When Mg2AsCl (R-3m) is calculated with PBE, the calculated band gap is 0.66 eV.
When Bi substituting for Ge in Ge3Si3N8 (P-6) (1 in 6) is calculated with PET-OMat-S (machine-learned potential), the substitution energy is 4.96 eV.